Simulation summary

At the r2SCAN meta-GGA level, crystalline CuZn on a HfO2 substrate, with 7 interfacial O atoms per nm² (remark: a learned potential made the glass; this method failed its lab check) shows a metal gate effective work function of 4.841 eV.

According to r²SCAN+rVV10 with HSE06 band edges, Ca2SnO4(010) [Pbam] covered by Si3Ge(110) [P-4m2] [diamond structure (100)] has an Ev(Si3Ge) - Ev(Ca2SnO4) of 3.21 eV and an Ec(Si3Ge) - Ec(Ca2SnO4) of -0.44 eV.

At the r2SCAN meta-GGA level, NbPd3/3C-SiC(110) shows a specific interface energy γi of 1.40 J m⁻².

According to r2SCAN meta-GGA, PbZr on a HfSiO4 substrate (remark: a learned potential made the glass; this method failed a lab check: effective work function on HfO₂) has a metal gate effective work function of 4.039 eV.

At the dielectric-dependent PBE0 level, the P0.8Y0.2O2.3/3C-SiC heterojunction (remark: a learned potential made the glass; this method failed its lab check) shows a theoretical Eg,ins of 9.274 eV.

According to r²SCAN+rVV10, Ga2AsP(112) [P-4m2] [zincblende (110)] covered by KCl(110) [Fm-3m] has a work of separation W_sep of 0.31 J m⁻², a shortest nearest-neighbor distance across the interface of 2.32 angstrom and an interface dipole potential of -1.14 eV.

At the r²SCAN+rVV10 level, Sr(0001) [P63/mmc] covered by TiC(100) [Fm-3m] shows a work of separation W_sep of 1.52 J m⁻², a shortest nearest-neighbor distance across the interface of 2.66 angstrom and a contact potential Vc of 1.81 eV.

According to r²SCAN+rVV10 with HSE06 band edges, the Nb3Si(100) [P42/n]/MgS(100) [Fm-3m] interface (remark: this method failed a lab check: a barrier's change between two metals on one substrate) has a ΦBn of 0.94 eV and a ΦBp of 2.89 eV.

At the r²SCAN+rVV10 with HSE06 band edges level, P63/mmc AuSn(10-10) on P21/c SrNb2O6(101) (remark: this method failed a lab check: a barrier's change between two metals on one substrate) shows a ΦBn of 0.31 eV and a ΦBp of 4.20 eV.

According to HSE06 + SOC, the interface of In0.125Ga0.875As with GaAs0.9375Sb0.0625, (001) orientation, at the in-plane lattice constant of In0.0625Al0.9375As has an Ec(GaAs0.9375Sb0.0625) - Ec(In0.125Ga0.875As) of 0.083 eV, an Ev(In0.125Ga0.875As) - Ev(GaAs0.9375Sb0.0625) of -0.064 eV, a theoretical energy gap of In0.125Ga0.875As of 1.059 eV and a theoretical energy gap of GaAs0.9375Sb0.0625 of 1.079 eV.

At the r²SCAN+rVV10 level, ScSe(100) [Fm-3m] covered by ThN(100) [Fm-3m] shows a work of separation W_sep of 1.08 J m⁻², a shortest nearest-neighbor distance across the interface of 2.20 angstrom and a contact potential Vc of -0.52 eV.

According to r²SCAN+rVV10, C-terminated Ti3AlC(111) with a Hf(0001) overlayer has a work of separation W_sep of 4.63 J m⁻², an interfacial work of adhesion (bounded above by 2γ of the metal) of 4.33 J m⁻², an angle of contact of 0 deg and an interfacial distance of 1.25 angstrom.

According to r²SCAN+rVV10, InSe(0001) [R3m] covered by MnIr(110) [P4/mmm] (remark: this method failed a lab check: work of separation) has a work of separation W_sep of 1.24 J m⁻².

At the r²SCAN+rVV10 level, the single-layer Bi2Se3/Mo(110) interface (remark: the sheet didn't stay whole) shows an unrelaxed work of separation W_sep of 4.862 J m⁻², an interlayer distance of 1.959 angstrom, a contact work function of 4.658 eV and a VL shift on addition of the two-dimensional layer of 0.421 eV.

At the r²SCAN+rVV10 level, InSe(0001) [P-6m2] covered by Ru(0001) [P63/mmc] shows a shortest nearest-neighbor distance across the interface of 2.49 angstrom and an interface dipole potential of 0.61 eV.

According to r²SCAN+rVV10 with HSE06 band edges, Cu3TaTe4(110) [P-43m] covered by Gd2O3(110) [Ia-3] (remark: 4f levels left out) has an Ev(Gd2O3) - Ev(Cu3TaTe4) of -1.93 eV and an Ec(Gd2O3) - Ec(Cu3TaTe4) of 1.83 eV.